{"compound": "SrZnTe₂", "space_group": "I-42d", "method": "HSE06+D3", "magnetization M [μB/atom]": 0.0}